Calculated properties

DFT (r2SCAN) gives Ta₄GeSiC₂ in P-6m2, hexagonal an occupation n_5d per Ta atom of 4.0, a Ta 5d-band center vs. EF (occupied states) of -3.79 eV, an occupation n_4s per Ge atom of 1.4, a Ge 4s-band center vs. EF (occupied states) of -9.36 eV, an occupation n_4p per Ge atom of 2.9 and a Ge 4p-band center vs. EF (occupied states) of -3.63 eV. DFT (r2SCAN) predicts that SrIn5Ga2 in Immm has an occupation n_5s per In atom of 1.2, an In 5s-band center vs. EF (occupied states) of -5.11 eV, an occupation n_5p per In atom of 1.9, an In 5p-band center vs. EF (occupied states) of -3.52 eV, an occupation n_4s per Ga atom of 1.3 and a Ga 4s-band center vs. EF (occupied states) of -5.88 eV. r2SCAN+rVV10 gives PtY₂Sb in Amm2, orthorhombic an occupation n_4d per Y atom of 2.0, an Y 4d-band center vs. EF (occupied states) of -2.73 eV, an occupation n_5d per Pt atom of 9.0, a Pt 5d-band center vs. EF (occupied states) of -3.48 eV, an occupation n_5s per Sb atom of 1.5 and a Sb 5s-band center vs. EF (occupied states) of -10.31 eV. DFT (r2SCAN) predicts that Ir₅La₂B₄ in Fmmm, orthorhombic has an occupation n_5d per La atom of 2.1, a La 5d-band center vs. EF (occupied states) of -3.63 eV, an occupation n_4f per La atom of 0.2, a La 4f-band center vs. EF (occupied states) of -2.63 eV, an occupation n_5d per Ir atom of 7.8 and an Ir 5d-band center vs. EF (occupied states) of -4.11 eV. DFT (r2SCAN) gives FeSc₆As₂ in P-62m, hexagonal an occupation n_4p per As atom of 4.1 and an As 4p-band center vs. EF (occupied states) of -3.54 eV. DFT (r2SCAN) predicts that Y₈NTe₄S₃ in R-3m, rhombohedral has an occupation n_4d per Y atom of 1.9, an Y 4d-band center vs. EF (occupied states) of -3.09 eV, an occupation n_2p per N atom of 4.1, a N 2p-band center vs. EF (occupied states) of -4.00 eV, an occupation n_5s per Te atom of 1.6 and a Te 5s-band center vs. EF (occupied states) of -12.36 eV. DFT (r2SCAN) predicts that Li2Cu3SbO8 in R-3 has an occupation n_2p per O atom of 5.0 and an occupied O 2p band center relative to the valence band maximum of -3.05 eV. DFT (r2SCAN) gives CaSr₂O₃ in Fddd, orthorhombic an occupation n_2p per O atom of 5.4 and an occupied O 2p band center relative to the valence band maximum of -0.85 eV.